Calculated properties

## B2 IrAl [Pm-3m], (111) surface, ending in half a plane of Ir over Al
r²SCAN results
isotropic surface stress f (tensile positive): 3.0 N/m